Within DD-PBE0 on HSE06 geometries, a nitrogen antisite on the boron site neighboring a boron antisite on the nitrogen site in h-boron nitride (P6$_{3}$/mmc) (at the measured lattice, charge -1, spin 1/2, about C1 symmetry, nucleus: B with 3 N at 1.44 to 1.48 Å, 4.03 Å from the atom with the most spin) (remark: this charge is never the stable one) is found to have a ¹¹B Fermi contact term A$_{iso}$ of 4.83 MHz, an axial part b of the boron-11 hyperfine tensor (where A∥ = a + 2b) of 3.43 MHz, a ¹¹B quadrupolar coupling constant C$_{Q}$ of 3.30 MHz and an atomic spin population (Voronoi partitioning) of 0.048 electrons.